[r2SCAN+U+rVV10] VO[BO2F(OH)] (space group P-1, #2): shear elastic modulus = 22 GPa, Young's modulus E = 51 GPa
[r²SCAN] Zr2NbGe2 (space group P4/mbm, #127), (211) slab: specific surface energy = 1.92 J/m^2
[r²SCAN] MoIrPt2 (space group C2/m): shear elastic modulus = 150 GPa, Young's modulus E = 386 GPa
[r²SCAN] NiAlSi (space group R-3m), (01-15) surface, no spin: specific surface energy = 1.75 J/m^2
[r²SCAN] BaPdS2 (space group Cmcm): crystal density = 4.94 g/cc, energy above the convex hull of competing phases = 6 meV/atom, cohesion energy = 4.44 eV per atom
[DD-r2SCANH with spin-orbit coupling] CuGaHfS3 (space group Cmcm, #63): smallest vertical gap relative to the band gap Eg, both from DD-r2SCANH = 0.05 eV
[r2SCAN+rVV10] CuSc15Ge8Se32 (space group C2/m, #12): ΔEf = -1.30 eV per atom
[r²SCAN] Th2TiO6 (space group C2/c, #15), (100) slab: specific surface energy = 1.08 J/m^2
[HSE] PbNiO3 (space group R3c, #161): calculated min. direct gap = 1.34 eV, crystal density = 8.89 g/cc, energy above the convex hull of competing phases = -4 meV/atom
[r2SCAN+rVV10] Ba2La2Bi3 (space group I2_13, #199): compression modulus = 40 GPa
[r2SCAN+D4] BiSbO2S (space group P-1): crystal density = 6.75 g/cc
[r²SCAN] Ca3Mg3TlIn2Si3SbAs2 (space group P31m, #157): crystal density = 4.38 g/cc, energy above the convex hull of competing phases = 119 meV/atom, cohesion energy = 3.27 eV per atom
[r²SCAN] BaTiO2(O2) (space group P4bm, #100): crystal density = 4.70 g/cc, energy above the convex hull of competing phases = 209 meV/atom, cohesion energy = 5.63 eV per atom
[r2SCAN+rVV10] Na2InGaTe4 (space group I-42m, #121), (301) slab: specific surface energy = 0.37 J/m^2
[r²SCAN] SnGe2O4 (space group P4_2/mbc, #135): net spin moment = 0.00 μB per atom
[r²SCAN] Li13Zn11N12 (space group P3m1, #156), (0001) slab: specific surface energy = 0.81 J/m^2